First-principles data

r2SCAN+D4 gives MgSSeZn (space group P-4m2) (ε_biax = +2% in the (001) plane) a lowest optical phonon at the zone centre (negative if imaginary) of 59.37 cm⁻¹, a mean electronic relative permittivity of 4.902, a long-wavelength refractive index (mean over directions) of 2.214 and a birefringence (extraordinary less ordinary index) of -0.052.
r²SCAN gives Zr6C5 (space group C2/m) a lowest optical phonon at the zone centre (negative if imaginary) of 178.7 cm⁻¹.
r2SCAN+D3(BJ)-ATM gives LiNbO3-type zinc metastannate (+2.25% strain applied along the [0001] axis) a lowest optical phonon at the zone centre (negative if imaginary) of 106.3 cm⁻¹, a mean electronic relative permittivity of 4.328 and a long-wavelength refractive index (mean over directions) of 2.080.
PET-MAD-S 1.6 (machine-learned potential) predicts that AgPt2Sn (space group Fm-3m) has a lowest optical phonon at the zone centre (negative if imaginary) of 70.77 cm⁻¹.